Computed values

Within PET-OMat-S (machine-learned potential), the (101) face of CaAg4Zn2 in #139 (d_slab = 12.5 Å) is found to have a surface formation energy of 0.83 J m⁻².
Within optB86b-vdW, the (10-10) face of Y2Pd6Sb3 in #189 (d_slab = 13.1 Å) (remark: doubtful: it includes the strain energy of another functional's geometry) is found to have a surface formation energy of 0.98 J m⁻².
Within r²SCAN+rVV10, the (110) surface of Sc3PdNi2 in P4/mmm (8.9 Å film) is found to have a surface formation energy of 1.56 J m⁻².
Within BLYP, the (110) face of Sc2PdZn6 in #12 (d_slab = 9.5 Å) (remark: doubtful: it includes the strain energy of another functional's geometry) is found to have a surface formation energy of 0.66 J m⁻².
The (10-10) face of PdNiCu2 in #166 (d_slab = 5.2 Å) was studied in r2SCAN (remark: doubtful), where its surface formation energy equals 1.82 J m⁻².
The (101) face of ordered Nb2W2.5Mo0.5 in #123 (d_slab = 12.5 Å) was studied in r²SCAN+SOC (remark: doubtful: it includes the strain energy of another functional's geometry), where its surface formation energy equals 3.59 J m⁻².
Within PBEsol, the (100) surface of CsNaSb in I4/mmm (5.5 Å film) is found to have a surface formation energy of 0.25 J m⁻².
The (11-20) surface of PtFeO2 in R-3m (6.9 Å film) was studied in PBEsol (remark: doubtful), where its surface formation energy equals 1.47 J m⁻².
The (001) surface of BaMgS2 in Pmmn (9.4 Å film) was studied in r²SCAN+D4+SOC (remark: doubtful: it includes the strain energy of another functional's geometry), where its surface formation energy equals 0.49 J m⁻².
Within PBEsol, the (100) face of Ba2ThAg2Se5 in #12 (d_slab = 12.7 Å) is found to have a surface formation energy of 0.42 J m⁻².
Within HSE06, the (101) surface of Hf4AlP in P4/mcc (8.2 Å film) (remark: doubtful: it includes the strain energy of another functional's geometry) is found to have a surface formation energy of 2.06 J m⁻².
Within r²SCAN+SOC, the (11-20) face of V4InC2As in #187 (d_slab = 7.6 Å) (remark: doubtful: it includes the strain energy of another functional's geometry) is found to have a surface formation energy of 2.33 J m⁻².
Within LDA, the (100) surface of Ga3NAsSb in Imm2 (3.7 Å film) (remark: doubtful: it includes the strain energy of another functional's geometry) is found to have a surface formation energy of 0.51 J m⁻².
The (100) face of Y5SiSe4 in #87 (d_slab = 18.1 Å) was studied in HSE06 (remark: doubtful: it includes the strain energy of another functional's geometry), where its surface formation energy equals 0.94 J m⁻².
Within r2SCAN, the (110) surface of RhIr2Te6 in C2/m (7.9 Å film) is found to have a surface formation energy of 1.03 J m⁻².
Within PBEsol+D3(BJ), the (100) face of CrB-type YGe in #63 (d_slab = 4.2 Å) is found to have a surface formation energy of 2.01 J m⁻².